Relaxed structures from a DFT study of the etch step (*O)3Si(CH3) + HF(g) + H2O(g) → (*O)2SiF(CH3) + *OH + H2O(g) (HF breaking the Si-O back bond, with H2O as the proton's relay) on α-cristobalite SiO2(101) with 4.9 Si-CH3 per nm²

They can include metastable forms, forms that only their symmetry keeps from distorting, and reference structures, such as a clean host or a free molecule. Many lattices were held, and may come from another functional. Learned potentials proposed many of the starting structures, and made any amorphous part.

A slab (8 C, 1 F, 35 H, 57 O and 32 Si atoms), relaxed in r2SCAN+rVV10 with the first 40 atoms held:
133
Lattice="12.8567 0 0 -2.0524 12.6918 0 0 0 25" pbc="T T F"
H 7.08 2.814 6
H 3.353 5.987 6
H -0.375 9.16 6
H 8.755 12.333 6
H 1.73 0.184 6.474
H 10.859 3.357 6.474
H 7.132 6.53 6.474
H 3.405 9.703 6.474
O 5.86 1.102 7.332
O 2.133 4.275 7.332
O 11.262 7.448 7.332
O 7.535 10.621 7.332
Si 6.589 2.542 7.355
Si 2.862 5.715 7.355
Si -0.866 8.888 7.355
Si 8.264 12.061 7.355
Si 2.254 0.295 7.843
O 9.267 0.518 7.774
Si 11.383 3.467 7.843
O 5.539 3.691 7.774
Si 7.656 6.64 7.843
O 1.812 6.864 7.774
Si 3.929 9.813 7.843
O 10.941 10.037 7.774
O 0 2.816 7.898
O 9.129 5.989 7.898
O 5.402 9.162 7.898
O 1.675 12.335 7.898
Si 5.232 0.017 8.345
O 2.383 1.84 8.29
Si 1.505 3.19 8.345
O 11.512 5.013 8.29
Si 10.634 6.363 8.345
O 7.785 8.186 8.29
Si 6.907 9.536 8.345
O 4.058 11.358 8.29
O 7.806 2.577 8.414
O 4.078 5.75 8.414
O 0.351 8.923 8.414
O 9.481 12.096 8.414
Si 9.102 1.721 8.842
Si 5.376 4.893 8.841
Si 1.649 8.066 8.842
Si 10.779 11.239 8.84
O 10.41 2.671 8.869
O 6.681 5.846 8.866
O 2.954 9.019 8.867
O -0.773 12.192 8.867
O 5.27 0.64 9.838
O 1.553 3.806 9.841
O 10.677 6.981 9.841
O 6.965 10.15 9.841
O 8.89 1.129 10.332
O 5.162 4.287 10.316
O 1.434 7.474 10.325
O 10.563 10.636 10.318
Si 4.744 0.383 11.342
Si 1.02 3.545 11.342
Si 10.148 6.709 11.342
Si 6.43 9.891 11.339
O 0.253 2.123 11.365
O 9.401 5.279 11.362
O 5.652 8.481 11.378
O 1.95 11.642 11.385
O 5.416 11.084 11.736
O 11.006 0.605 11.844
Si 9.549 1.294 11.793
O 3.717 1.547 11.774
O 7.277 3.768 11.812
Si 5.815 4.454 11.783
O -0.011 4.716 11.755
O 3.552 6.943 11.814
Si 2.089 7.628 11.792
O 9.113 7.873 11.772
O -0.167 10.116 11.808
Si -1.632 10.793 11.781
O 5.982 6.014 12.186
O 2.249 9.18 12.226
O -1.481 12.349 12.204
O 9.682 2.834 12.261
Si 5.04 7.329 12.343
O 5.977 0.426 12.394
Si 12.507 0.988 12.351
O 2.224 3.571 12.422
Si 8.754 4.174 12.361
O 11.361 6.749 12.415
O 7.639 9.923 12.418
Si 1.315 10.507 12.355
O 4.839 3.73 12.839
O 1.12 6.882 12.845
O 10.257 10.049 12.837
Si 5.214 12.248 12.844
O 8.587 0.535 12.873
Si 3.553 2.741 12.872
Si -0.176 5.903 12.855
Si 8.958 9.074 12.857
C 12.459 1.533 14.112
C 8.644 4.784 14.093
H 7.876 5.561 14.143
C 4.963 7.86 14.107
C 1.208 11.066 14.109
H 0.366 11.754 14.221
H 11.619 2.212 14.279
H 4.1 8.515 14.261
H 0.517 2.049 14.414
H 5.854 8.403 14.427
H 8.984 1.131 14.528
H 9.581 5.213 14.454
H 2.106 11.585 14.451
C 5.01 11.574 14.543
C 3.402 2.111 14.59
C -0.349 5.251 14.567
C 8.794 8.459 14.583
H 4.238 10.801 14.562
H 2.65 1.327 14.687
H 11.703 4.519 14.653
H 7.968 7.757 14.707
H 12.329 0.668 14.771
H 8.349 3.981 14.772
H 4.841 6.989 14.758
H 1.032 10.212 14.77
H 4.367 1.713 14.919
H 0.583 4.765 14.87
H 9.715 7.947 14.879
H 5.941 11.112 14.887
H 4.722 12.36 15.247
H 3.141 2.925 15.274
H -0.547 6.063 15.273
H 8.641 9.293 15.274
O 9.065 1.545 15.412
H 7.569 1.871 15.812
H 9.477 0.883 15.977
F 6.637 2.035 15.969

A slab (8 C, 1 F, 35 H, 57 O and 32 Si atoms), relaxed in r2SCAN+rVV10 with the first 40 atoms held:
133
Lattice="12.8567 0 0 -2.0524 12.6918 0 0 0 25" pbc="T T F"
H 7.08 2.814 6
H 3.353 5.987 6
H -0.375 9.16 6
H 8.755 12.333 6
H 1.73 0.184 6.474
H 10.859 3.357 6.474
H 7.132 6.53 6.474
H 3.405 9.703 6.474
O 5.86 1.102 7.332
O 2.133 4.275 7.332
O 11.262 7.448 7.332
O 7.535 10.621 7.332
Si 6.589 2.542 7.355
Si 2.862 5.715 7.355
Si -0.866 8.888 7.355
Si 8.264 12.061 7.355
Si 2.254 0.295 7.843
O 9.267 0.518 7.774
Si 11.383 3.467 7.843
O 5.539 3.691 7.774
Si 7.656 6.64 7.843
O 1.812 6.864 7.774
Si 3.929 9.813 7.843
O 10.941 10.037 7.774
O 0 2.816 7.898
O 9.129 5.989 7.898
O 5.402 9.162 7.898
O 1.675 12.335 7.898
Si 5.232 0.017 8.345
O 2.383 1.84 8.29
Si 1.505 3.19 8.345
O 11.512 5.013 8.29
Si 10.634 6.363 8.345
O 7.785 8.186 8.29
Si 6.907 9.536 8.345
O 4.058 11.358 8.29
O 7.806 2.577 8.414
O 4.078 5.75 8.414
O 0.351 8.923 8.414
O 9.481 12.096 8.414
Si 9.099 1.719 8.838
Si 5.376 4.894 8.835
Si 1.649 8.067 8.839
Si 10.779 11.238 8.842
O 10.409 2.668 8.873
O 6.682 5.846 8.864
O 2.954 9.019 8.866
O -0.776 12.195 8.867
O 5.287 0.658 9.824
O 1.575 3.827 9.832
O 10.692 6.994 9.835
O 6.917 10.125 9.849
O 8.896 1.12 10.337
O 5.178 4.277 10.308
O 1.434 7.473 10.321
O 10.577 10.638 10.326
Si 4.778 0.401 11.333
Si 10.203 6.735 11.35
O 0.374 2.131 11.39
Si 1.096 3.576 11.351
O 9.485 5.288 11.389
Si 6.451 10.059 11.401
O 1.937 11.683 11.362
O 11.109 0.636 11.745
Si 9.65 1.298 11.733
O 3.78 1.608 11.746
Si 5.872 4.508 11.745
O 3.612 6.985 11.732
O 5.634 8.678 11.662
O 5.599 11.369 11.749
O 7.332 3.809 11.775
O 0.041 4.721 11.778
Si 2.141 7.646 11.762
O 9.157 7.883 11.788
O -0.118 10.102 11.776
Si -1.58 10.779 11.775
O 6.056 6.088 12.058
O 9.722 2.824 12.239
O 2.302 9.202 12.184
O -1.414 12.336 12.198
Si 12.595 0.984 12.33
Si 8.805 4.178 12.349
Si 1.356 10.519 12.327
O 5.98 0.415 12.391
O 2.314 3.64 12.412
O 11.44 6.79 12.394
Si 5.064 7.346 12.379
O 7.766 10.039 12.36
Si 3.641 2.795 12.847
O 4.918 3.807 12.843
O 1.203 6.892 12.843
Si 9.002 9.114 12.842
O 8.788 0.503 12.948
Si -0.11 5.935 12.852
O 10.346 10.03 12.859
Si 5.15 12.3 13.112
H 4.332 10.089 13.763
H 9.077 0.884 13.854
C 12.481 1.507 14.096
C 8.687 4.741 14.098
C 1.269 11.05 14.09
H 11.663 2.218 14.238
H 7.908 5.505 14.175
C 4.875 7.452 14.214
H 0.472 11.787 14.219
C 4.951 10.841 14.256
H 0.546 1.986 14.437
H 5.931 10.373 14.412
H 2.203 11.499 14.436
F 7.035 0.686 14.498
H 9.619 5.176 14.466
H 3.998 8.038 14.5
C 3.504 2.14 14.561
C -0.303 5.3 14.57
H 4.731 6.432 14.588
H 7.902 7.821 14.633
C 8.756 8.497 14.56
H 12.299 0.637 14.736
H 2.71 1.397 14.663
H 11.749 4.567 14.651
H 5.739 7.882 14.723
H 1.044 10.193 14.732
H 4.451 1.661 14.829
H 8.416 3.911 14.755
H 0.626 4.815 14.886
H 9.645 7.951 14.89
H 4.527 11.081 15.231
O 9.299 1.447 15.288
H 3.317 2.947 15.276
H -0.51 6.116 15.269
H 8.595 9.327 15.254
H 8.346 1.232 15.404
H 9.79 0.877 15.887

A slab (8 C, 1 F, 35 H, 57 O and 32 Si atoms), relaxed in r2SCAN+rVV10 with the first 40 atoms held:
133
Lattice="12.8567 0 0 -2.0524 12.6918 0 0 0 25" pbc="T T F"
H 7.08 2.814 6
H 3.353 5.987 6
H -0.375 9.16 6
H 8.755 12.333 6
H 1.73 0.184 6.474
H 10.859 3.357 6.474
H 7.132 6.53 6.474
H 3.405 9.703 6.474
O 5.86 1.102 7.332
O 2.133 4.275 7.332
O 11.262 7.448 7.332
O 7.535 10.621 7.332
Si 6.589 2.542 7.355
Si 2.862 5.715 7.355
Si -0.866 8.888 7.355
Si 8.264 12.061 7.355
Si 2.254 0.295 7.843
O 9.267 0.518 7.774
Si 11.383 3.467 7.843
O 5.539 3.691 7.774
Si 7.656 6.64 7.843
O 1.812 6.864 7.774
Si 3.929 9.813 7.843
O 10.941 10.037 7.774
O 0 2.816 7.898
O 9.129 5.989 7.898
O 5.402 9.162 7.898
O 1.675 12.335 7.898
Si 5.232 0.017 8.345
O 2.383 1.84 8.29
Si 1.505 3.19 8.345
O 11.512 5.013 8.29
Si 10.634 6.363 8.345
O 7.785 8.186 8.29
Si 6.907 9.536 8.345
O 4.058 11.358 8.29
O 7.806 2.577 8.414
O 4.078 5.75 8.414
O 0.351 8.923 8.414
O 9.481 12.096 8.414
Si 9.099 1.719 8.838
Si 5.376 4.894 8.835
Si 1.649 8.068 8.84
Si 10.779 11.238 8.842
O 10.409 2.668 8.873
O 6.682 5.846 8.864
O 2.954 9.019 8.866
O -0.776 12.195 8.867
O 5.284 0.659 9.824
O 1.574 3.826 9.833
O 10.693 6.992 9.835
O 6.918 10.124 9.851
O 8.895 1.121 10.337
O 5.18 4.276 10.308
O 1.436 7.476 10.323
O 10.573 10.637 10.324
Si 4.775 0.407 11.333
Si 10.198 6.737 11.349
O 0.362 2.136 11.391
Si 1.09 3.577 11.35
O 9.477 5.292 11.392
Si 6.448 10.061 11.402
O 1.937 11.687 11.368
Si 9.645 1.298 11.736
O 3.776 1.615 11.742
Si 5.87 4.511 11.746
O 3.607 6.989 11.745
O 5.628 8.681 11.66
O 5.598 11.372 11.747
O 11.103 0.634 11.753
O 7.328 3.81 11.787
O 0.038 4.727 11.772
Si 2.136 7.651 11.767
O 9.156 7.891 11.779
O -0.122 10.104 11.772
Si -1.584 10.781 11.772
O 6.055 6.091 12.053
O 9.719 2.826 12.239
O 2.294 9.206 12.192
O -1.415 12.339 12.19
Si 12.591 0.985 12.33
Si 1.349 10.524 12.33
O 5.98 0.431 12.387
O 2.305 3.639 12.416
Si 8.804 4.179 12.355
O 11.433 6.79 12.396
Si 5.064 7.349 12.382
O 7.758 10.037 12.368
Si 3.637 2.799 12.846
O 4.909 3.816 12.842
O 1.195 6.896 12.845
Si 9 9.114 12.841
O 8.779 0.505 12.949
Si -0.115 5.936 12.85
O 10.341 10.036 12.858
Si 5.138 12.299 13.11
H 4.276 10.092 13.719
H 9.069 0.881 13.855
C 12.49 1.496 14.1
C 8.699 4.741 14.105
C 1.244 11.067 14.089
H 7.892 5.474 14.198
C 4.893 7.454 14.218
C 4.891 10.832 14.235
H 0.433 11.79 14.207
H 11.672 2.204 14.256
H 0.557 1.972 14.438
H 5.86 10.351 14.413
H 2.169 11.537 14.434
F 7.035 0.67 14.505
H 9.621 5.215 14.451
H 4.02 8.04 14.514
C 3.505 2.139 14.558
H 11.742 4.565 14.646
C -0.306 5.294 14.566
H 4.754 6.434 14.593
H 7.919 7.796 14.623
C 8.766 8.48 14.555
H 12.315 0.619 14.734
H 2.717 1.391 14.66
H 5.762 7.884 14.717
H 1.033 10.213 14.74
H 4.456 1.665 14.824
H 8.476 3.903 14.77
H 0.621 4.802 14.877
H 9.66 7.937 14.875
H 4.446 11.071 15.201
O 9.302 1.433 15.298
H 3.315 2.943 15.276
H -0.506 6.107 15.269
H 8.6 9.301 15.259
H 8.352 1.211 15.422
H 9.802 0.857 15.886

A slab (8 C, 1 F, 35 H, 57 O and 32 Si atoms), relaxed in r2SCAN+rVV10 with the first 40 atoms held:
133
Lattice="12.8567 0 0 -2.0524 12.6918 0 0 0 25" pbc="T T F"
H 7.08 2.814 6
H 3.353 5.987 6
H -0.375 9.16 6
H 8.755 12.333 6
H 1.73 0.184 6.474
H 10.859 3.357 6.474
H 7.132 6.53 6.474
H 3.405 9.703 6.474
O 5.86 1.102 7.332
O 2.133 4.275 7.332
O 11.262 7.448 7.332
O 7.535 10.621 7.332
Si 6.589 2.542 7.355
Si 2.862 5.715 7.355
Si -0.866 8.888 7.355
Si 8.264 12.061 7.355
Si 2.254 0.295 7.843
O 9.267 0.518 7.774
Si 11.383 3.467 7.843
O 5.539 3.691 7.774
Si 7.656 6.64 7.843
O 1.812 6.864 7.774
Si 3.929 9.813 7.843
O 10.941 10.037 7.774
O 0 2.816 7.898
O 9.129 5.989 7.898
O 5.402 9.162 7.898
O 1.675 12.335 7.898
Si 5.232 0.017 8.345
O 2.383 1.84 8.29
Si 1.505 3.19 8.345
O 11.512 5.013 8.29
Si 10.634 6.363 8.345
O 7.785 8.186 8.29
Si 6.907 9.536 8.345
O 4.058 11.358 8.29
O 7.806 2.577 8.414
O 4.078 5.75 8.414
O 0.351 8.923 8.414
O 9.481 12.096 8.414
Si 9.104 1.718 8.848
Si 5.375 4.891 8.836
Si 1.647 8.065 8.837
Si 10.771 11.237 8.838
O 10.398 2.687 8.857
O 6.677 5.85 8.864
O 2.953 9.021 8.868
O -0.777 12.188 8.869
O 1.583 3.858 9.813
O 10.733 7.041 9.812
O 5.294 0.607 9.857
O 6.877 10.111 9.871
O 8.98 1.122 10.348
O 5.194 4.247 10.304
O 1.453 7.441 10.311
O 10.501 10.613 10.302
O 11.475 0.972 11.228
Si 4.66 0.369 11.322
O 9.532 5.32 11.3
Si 10.26 6.75 11.324
O 1.719 11.712 11.272
Si 1.302 3.665 11.384
Si 6.494 9.976 11.438
Si 9.948 1.347 11.629
O 0.885 2.142 11.649
O 7.45 3.792 11.641
O 3.805 1.671 11.724
Si 5.985 4.457 11.696
Si 2.155 7.663 11.747
O 5.678 8.614 11.726
O -0.191 9.967 11.651
Si -1.609 10.736 11.722
O 0.155 4.705 11.838
O 3.629 7.01 11.751
O 9.222 7.887 11.802
O 5.593 11.239 11.903
O 6.103 6.043 12.002
O 9.883 2.886 12.136
O 2.273 9.246 12.09
O -1.336 12.282 12.099
Si -0.089 0.995 12.212
Si 1.231 10.493 12.229
O 2.616 3.94 12.29
Si 8.909 4.172 12.254
O 11.492 6.767 12.373
Si 5.1 7.263 12.397
O 7.803 9.994 12.373
O 5.752 0.182 12.505
Si 3.747 2.885 12.808
O 9.548 0.384 12.855
O 5.148 3.71 12.864
Si -0.056 5.944 12.871
O 1.231 6.94 12.862
Si 9.047 9.094 12.872
O 10.359 10.051 12.881
Si 4.765 11.846 13.149
H 9.506 0.822 13.723
H 3.592 9.745 13.81
C 12.356 1.293 13.989
C 8.753 4.736 14.002
C 1.035 11.021 13.993
H 11.673 2.138 14.112
H 7.899 5.413 14.099
H 0.055 11.488 14.121
C 4.957 7.233 14.241
F 7.513 0.096 14.255
H 9.642 5.276 14.339
C 4.218 10.5 14.275
H 1.787 11.749 14.304
H 11.884 0.403 14.415
H 2.585 1.521 14.492
C 3.411 2.235 14.497
H 4.892 6.179 14.532
H 0.408 1.507 14.559
C -0.27 5.323 14.591
H 4.061 7.735 14.609
H 7.989 7.739 14.635
C 8.801 8.466 14.583
H 5.138 10.014 14.62
H 8.6 3.887 14.674
H 11.791 4.576 14.652
H 1.092 10.161 14.665
H 5.819 7.666 14.753
H 4.3 1.714 14.866
H 0.659 4.852 14.927
H 9.711 7.972 14.936
H 3.174 3.038 15.2
H 3.715 10.898 15.158
H -0.505 6.134 15.286
H 8.574 9.287 15.27
O 9.396 1.601 15.436
H 8.581 1.095 15.546
H 10.027 1.219 16.054

A slab (8 C, 1 F, 35 H, 57 O and 32 Si atoms), relaxed in r2SCAN+rVV10 with the first 40 atoms held:
133
Lattice="12.8567 0 0 -2.0524 12.6918 0 0 0 25" pbc="T T F"
H 7.08 2.814 6
H 3.353 5.987 6
H -0.375 9.16 6
H 8.755 12.333 6
H 1.73 0.184 6.474
H 10.859 3.357 6.474
H 7.132 6.53 6.474
H 3.405 9.703 6.474
O 5.86 1.102 7.332
O 2.133 4.275 7.332
O 11.262 7.448 7.332
O 7.535 10.621 7.332
Si 6.589 2.542 7.355
Si 2.862 5.715 7.355
Si -0.866 8.888 7.355
Si 8.264 12.061 7.355
Si 2.254 0.295 7.843
O 9.267 0.518 7.774
Si 11.383 3.467 7.843
O 5.539 3.691 7.774
Si 7.656 6.64 7.843
O 1.812 6.864 7.774
Si 3.929 9.813 7.843
O 10.941 10.037 7.774
O 0 2.816 7.898
O 9.129 5.989 7.898
O 5.402 9.162 7.898
O 1.675 12.335 7.898
Si 5.232 0.017 8.345
O 2.383 1.84 8.29
Si 1.505 3.19 8.345
O 11.512 5.013 8.29
Si 10.634 6.363 8.345
O 7.785 8.186 8.29
Si 6.907 9.536 8.345
O 4.058 11.358 8.29
O 7.806 2.577 8.414
O 4.078 5.75 8.414
O 0.351 8.923 8.414
O 9.481 12.096 8.414
Si 9.105 1.721 8.84
Si 5.376 4.893 8.843
Si 1.649 8.065 8.843
Si 10.778 11.24 8.842
O 10.408 2.675 8.868
O 6.682 5.846 8.866
O 2.954 9.02 8.867
O -0.772 12.191 8.868
O 5.267 0.632 9.841
O 1.552 3.829 9.832
O 10.679 6.962 9.846
O 6.943 10.158 9.84
O 8.909 1.111 10.319
O 5.165 4.298 10.325
O 1.435 7.471 10.325
O 10.561 10.653 10.33
Si 4.729 0.366 11.339
O 0.244 2.122 11.3
Si 1.003 3.551 11.324
Si 10.139 6.716 11.345
O 5.666 8.438 11.349
Si 6.394 9.875 11.331
O 9.36 5.304 11.408
O 1.918 11.633 11.374
O 9.133 7.924 11.722
Si 9.544 1.275 11.792
O 3.699 1.533 11.763
O 7.264 3.762 11.843
Si 5.804 4.449 11.801
O -0.033 4.708 11.764
O 3.542 6.946 11.837
Si 2.077 7.624 11.799
Si -1.654 10.818 11.8
O 5.343 11.022 11.76
O 11.014 0.605 11.881
O -0.202 10.116 11.855
O 9.675 2.824 12.219
O 5.962 5.999 12.238
O 2.222 9.177 12.234
O -1.485 12.369 12.234
Si 12.519 1.028 12.347
O 5.954 0.407 12.4
O 2.205 3.562 12.409
Si 8.749 4.155 12.383
O 11.348 6.755 12.421
Si 5.035 7.33 12.356
O 7.608 9.929 12.408
Si 1.296 10.507 12.365
O 8.595 0.453 12.818
O 4.822 3.706 12.841
O 1.107 6.872 12.844
Si 8.931 9.078 12.842
Si 5.195 12.224 12.847
Si 3.529 2.727 12.856
Si -0.194 5.901 12.862
O 10.199 10.112 12.864
H 7.956 11.975 13.829
C 12.554 1.677 14.074
C 4.974 7.925 14.1
C 1.223 11.085 14.114
H 0.503 2.402 14.206
C 8.697 4.663 14.153
H 4.136 8.617 14.226
H 0.358 11.742 14.246
H 11.611 2.171 14.324
H 7.786 5.229 14.363
H 9.549 5.287 14.432
H 5.885 8.447 14.4
H 2.111 11.648 14.41
H 9.305 11.557 14.419
C 8.761 8.377 14.531
C 3.36 2.088 14.572
C -0.373 5.276 14.581
H 8.012 7.583 14.56
C 5.021 11.614 14.572
H 2.563 1.348 14.668
H 11.692 4.531 14.681
H 4.178 10.93 14.685
O 8.42 11.851 14.673
H 12.701 0.883 14.812
H 8.704 3.776 14.794
H 4.821 7.085 14.784
H 9.715 7.944 14.848
H 1.11 10.238 14.796
H 4.299 1.62 14.883
H 0.564 4.817 14.911
H 5.926 11.085 14.885
H 3.151 2.905 15.268
H -0.594 6.103 15.263
H 8.476 9.147 15.253
H 4.883 12.455 15.258
H 10.11 0.54 15.432
F 9.791 1.361 15.8

A slab (8 C, 1 F, 35 H, 57 O and 32 Si atoms), relaxed in r2SCAN+rVV10 with the first 40 atoms held:
133
Lattice="12.8567 0 0 -2.0524 12.6918 0 0 0 25" pbc="T T F"
H 7.08 2.814 6
H 3.353 5.987 6
H -0.375 9.16 6
H 8.755 12.333 6
H 1.73 0.184 6.474
H 10.859 3.357 6.474
H 7.132 6.53 6.474
H 3.405 9.703 6.474
O 5.86 1.102 7.332
O 2.133 4.275 7.332
O 11.262 7.448 7.332
O 7.535 10.621 7.332
Si 6.589 2.542 7.355
Si 2.862 5.715 7.355
Si -0.866 8.888 7.355
Si 8.264 12.061 7.355
Si 2.254 0.295 7.843
O 9.267 0.518 7.774
Si 11.383 3.467 7.843
O 5.539 3.691 7.774
Si 7.656 6.64 7.843
O 1.812 6.864 7.774
Si 3.929 9.813 7.843
O 10.941 10.037 7.774
O 0 2.816 7.898
O 9.129 5.989 7.898
O 5.402 9.162 7.898
O 1.675 12.335 7.898
Si 5.232 0.017 8.345
O 2.383 1.84 8.29
Si 1.505 3.19 8.345
O 11.512 5.013 8.29
Si 10.634 6.363 8.345
O 7.785 8.186 8.29
Si 6.907 9.536 8.345
O 4.058 11.358 8.29
O 7.806 2.577 8.414
O 4.078 5.75 8.414
O 0.351 8.923 8.414
O 9.481 12.096 8.414
Si 9.105 1.721 8.842
Si 5.377 4.894 8.843
Si 1.648 8.066 8.843
Si 10.778 11.239 8.842
O 10.41 2.673 8.867
O 6.682 5.846 8.868
O 2.954 9.018 8.867
O -0.772 12.192 8.867
O 5.277 0.627 9.847
O 1.543 3.807 9.839
O 10.673 6.991 9.837
O 6.949 10.147 9.841
O 8.888 1.128 10.323
O 5.176 4.295 10.33
O 1.43 7.467 10.322
O 10.566 10.642 10.322
Si 4.751 0.36 11.348
Si 1.007 3.535 11.337
O 9.377 5.267 11.308
Si 10.127 6.7 11.327
Si 6.405 9.863 11.332
O 0.275 2.1 11.379
O 5.653 8.435 11.353
O 1.96 11.621 11.391
O 5.355 11.021 11.743
O 11.007 0.596 11.812
Si 9.542 1.27 11.793
O 3.718 1.525 11.775
Si 5.811 4.451 11.804
O -0.033 4.693 11.758
O 3.532 6.926 11.833
Si 2.068 7.611 11.798
O 9.088 7.854 11.771
O -0.177 10.117 11.823
Si -1.646 10.792 11.794
O 7.273 3.768 11.887
O 9.681 2.821 12.236
O 2.23 9.16 12.239
O -1.495 12.339 12.239
O 5.947 5.995 12.256
O 5.977 0.413 12.421
Si 12.488 0.982 12.368
O 2.237 3.593 12.392
Si 8.786 4.171 12.354
O 11.332 6.723 12.409
Si 5.017 7.329 12.356
O 7.612 9.903 12.409
Si 1.309 10.495 12.365
O 8.569 0.494 12.819
O 1.091 6.861 12.841
O 10.239 10.027 12.829
Si 5.23 12.203 12.848
Si 3.526 2.723 12.857
O 4.853 3.673 12.858
Si -0.205 5.882 12.855
Si 8.935 9.061 12.853
H 6.543 1.985 13.746
C 12.397 1.547 14.119
C 8.8 4.839 14.075
C 4.936 7.917 14.101
C 1.225 11.064 14.116
H 9.601 5.57 14.211
H 4.092 8.603 14.215
H 0.386 11.754 14.241
H 11.458 2.078 14.304
H 7.858 5.354 14.287
H 0.364 2.213 14.389
H 5.839 8.444 14.416
H 2.133 11.582 14.435
H 2.466 1.384 14.624
C 3.297 2.09 14.568
H 11.684 4.482 14.645
C -0.384 5.233 14.566
C 8.755 8.454 14.58
C 5.06 11.562 14.561
O 6.761 2.228 14.66
H 6.424 3.126 14.748
H 7.959 7.713 14.679
H 4.265 10.82 14.654
H 12.416 0.69 14.799
H 8.946 4.045 14.812
H 4.775 7.075 14.782
H 1.064 10.215 14.786
H 4.199 1.58 14.916
H 0.554 4.769 14.884
H 9.687 7.992 14.915
H 6.001 11.09 14.861
H 8.263 1.949 15.166
H 3.088 2.912 15.26
H -0.61 6.041 15.269
H 8.534 9.288 15.254
H 4.862 12.377 15.261
F 9.137 1.842 15.537

A slab (8 C, 1 F, 35 H, 57 O and 32 Si atoms), relaxed in r2SCAN+rVV10 with the first 40 atoms held:
133
Lattice="12.8567 0 0 -2.0524 12.6918 0 0 0 25" pbc="T T F"
H 7.08 2.814 6
H 3.353 5.987 6
H -0.375 9.16 6
H 8.755 12.333 6
H 1.73 0.184 6.474
H 10.859 3.357 6.474
H 7.132 6.53 6.474
H 3.405 9.703 6.474
O 5.86 1.102 7.332
O 2.133 4.275 7.332
O 11.262 7.448 7.332
O 7.535 10.621 7.332
Si 6.589 2.542 7.355
Si 2.862 5.715 7.355
Si -0.866 8.888 7.355
Si 8.264 12.061 7.355
Si 2.254 0.295 7.843
O 9.267 0.518 7.774
Si 11.383 3.467 7.843
O 5.539 3.691 7.774
Si 7.656 6.64 7.843
O 1.812 6.864 7.774
Si 3.929 9.813 7.843
O 10.941 10.037 7.774
O 0 2.816 7.898
O 9.129 5.989 7.898
O 5.402 9.162 7.898
O 1.675 12.335 7.898
Si 5.232 0.017 8.345
O 2.383 1.84 8.29
Si 1.505 3.19 8.345
O 11.512 5.013 8.29
Si 10.634 6.363 8.345
O 7.785 8.186 8.29
Si 6.907 9.536 8.345
O 4.058 11.358 8.29
O 7.806 2.577 8.414
O 4.078 5.75 8.414
O 0.351 8.923 8.414
O 9.481 12.096 8.414
Si 9.105 1.721 8.839
Si 5.376 4.893 8.844
Si 1.649 8.066 8.842
Si 10.778 11.239 8.842
O 10.409 2.675 8.868
O 6.682 5.846 8.866
O 2.954 9.019 8.867
O -0.772 12.19 8.868
O 5.268 0.631 9.842
O 1.555 3.832 9.831
O 10.678 6.96 9.847
O 6.943 10.157 9.84
O 8.908 1.108 10.318
O 5.165 4.296 10.324
O 1.433 7.469 10.323
O 10.558 10.651 10.329
Si 4.736 0.358 11.341
O 0.26 2.113 11.291
Si 1.012 3.545 11.322
O 5.684 8.425 11.348
Si 6.401 9.867 11.332
O 9.371 5.297 11.415
Si 10.147 6.71 11.351
O 1.931 11.622 11.372
O 9.142 7.916 11.737
Si 9.55 1.268 11.788
O 3.701 1.517 11.77
O 7.271 3.758 11.836
Si 5.809 4.44 11.799
O -0.029 4.694 11.77
O 3.55 6.942 11.819
Si 2.083 7.616 11.793
O -0.198 10.112 11.84
Si -1.65 10.814 11.797
O 5.341 11.005 11.766
O 11.023 0.603 11.866
O 9.677 2.815 12.223
O 5.962 5.988 12.245
O 2.224 9.168 12.234
O -1.479 12.364 12.232
Si 12.526 1.025 12.338
O 5.965 0.4 12.399
O 2.216 3.558 12.404
Si 8.754 4.148 12.384
O 11.363 6.749 12.419
Si 5.039 7.322 12.351
O 7.617 9.927 12.407
Si 1.298 10.498 12.358
O 8.608 0.434 12.81
O 4.832 3.689 12.839
O 1.121 6.856 12.84
Si 5.203 12.213 12.848
Si 3.534 2.717 12.857
Si -0.183 5.89 12.864
Si 8.938 9.077 12.85
O 10.206 10.109 12.865
H 7.95 11.958 13.825
C 12.556 1.68 14.062
C 4.958 7.922 14.091
C 1.213 11.075 14.107
H 0.502 2.409 14.192
C 8.691 4.654 14.154
H 4.177 8.681 14.183
H 0.376 11.77 14.223
H 11.612 2.172 14.306
H 7.792 5.245 14.348
H 9.555 5.254 14.449
H 5.897 8.366 14.43
H 2.118 11.595 14.429
H 9.308 11.568 14.41
C 8.76 8.395 14.548
C 3.358 2.088 14.576
C -0.36 5.271 14.586
H 8.016 7.596 14.579
C 5.04 11.616 14.578
H 2.545 1.369 14.679
H 11.708 4.524 14.689
H 4.17 10.972 14.72
O 8.424 11.861 14.667
H 12.706 0.891 14.803
H 8.664 3.766 14.793
H 4.709 7.099 14.766
H 1.045 10.23 14.782
H 4.286 1.599 14.885
H 0.578 4.816 14.916
H 9.713 7.975 14.884
H 5.927 11.046 14.869
H 3.172 2.913 15.27
H -0.582 6.098 15.266
H 8.461 9.174 15.254
H 4.961 12.465 15.263
H 10.092 0.574 15.38
F 9.756 1.404 15.71
